First-principles data

Crystal & Symmetry & Case & Functional & Exciton binding energy (lowest direct state) [eV] & Lowest dipole-allowed exciton energy [eV] & Refractive index at λ = 589 nm from the Bethe–Salpeter equation \\
\hline
CFN & Pmmn, orthorhombic & - & HSE06+BSE & 3.476 & 4.086 & 1.524 \\
ClFH$_{8}$N$_{2}$ & F$\bar{4}$3m, cubic & under 5 GPa & HSE06+BSE & 0.906 & 6.958 & 1.709 \\